DFT results

Task: estimate the DFT-r2SCAN result for the CdZn4S2Te3(11-20) surface (R3m) (slab thickness = 6.2 Å).
Answer: E_vac − E_CBM 3.5 eV

Task: estimate the WC result for the alpha-NaVO3(110) surface (slab thickness = 13.8 Å).
Answer: E_vac − E_CBM 3.8 eV

Q: What does PBEsol+D3(BJ) give for the Bi2S3(0001) surface (R-3c) (slab thickness = 9.3 Å)?
A: The E_vac − E_CBM is 3.7 eV.

Task: estimate the HISS result for a sheet of Zr2TiSe6.
Answer: E_vac − E_CBM 5.1 eV